Calculated properties

NbMoCr₃C₂ in Cm, -1% uniaxial strain along [001]; GGA-PBEsol; calculated band gap 0.00 eV
Li2SrPH in Cmcm; HSEsol; calculated band gap 2.07 eV
ordered TiPtS₃Te₀.₅Se₀.₅ in P1; HSE06+D3(BJ); calculated band gap 0.63 eV
KHg4Bi3 in P4/mmm, -4.5% biaxial strain in the (001) plane, other dimensions held; HSE; calculated band gap 0.00 eV
Rb₃SbO₄ in Imm2; HSE; calculated band gap 4.01 eV
IrIn₂BiO₈ in Cmmm, +1.6% biaxial strain in the (001) plane, other dimensions held; HSE; calculated band gap 1.41 eV
ordered Ge₀.₅Si₂.₅N₄ in F4̄3m; HSEsol; calculated band gap 4.76 eV
Ba₂SO in Pmma; HSE; calculated band gap 2.30 eV
TeAs₂ in P3̄m1, at 1 GPa; HSE06+D3(BJ); calculated band gap 0.00 eV
CrFCl₂ in Immm, -1% biaxial strain in the (001) plane; DD-r2SCANH; calculated band gap 4.33 eV
ordered SrTe₀.₂₅Se₀.₇₅ in I4/mmm; MS0; calculated band gap 2.63 eV
Co₄Cu₅ in I4/mmm; LDA (VWN); calculated band gap 0.00 eV
Ba₂MgAgAl₄ in C2/m, +1.6% uniaxial strain along [010], other dimensions held; HSE; calculated band gap 0.00 eV
Rb₃CoH₆ in Fm3̄m, +2.4% biaxial strain in the (111) plane; B1WC; calculated band gap 3.81 eV
Co4Al2Si3Ge in Cm, at 10 GPa; optPBE-vdW; calculated band gap 0.00 eV
Ru₂CoNiAl₄ in P4mm; HISS+SOC; calculated band gap 0.00 eV